DD-RSH-CAM run on Ga7AlAs8 [F-43m], interstitial N, an ordered alloy finished: distance from the N atom to its nearest neighbour, As (charge 0) = 1.80 Å, distance from the N atom to its nearest neighbour, Al (charge -1) = 1.82 Å